As₂SeS₂ (P2₁/c, monoclinic) / r2SCAN+rVV10 / G: 15 GPa / modulus of elasticity: 37 GPa
Ni₆Zr₇S₁₄ (P3, trigonal) / DFT-r2SCAN / theoretical density: 5.03 g cm⁻³ / E_hull (compound itself excluded from the hull): -1 meV per atom / energy of cohesion: 5.47 eV per atom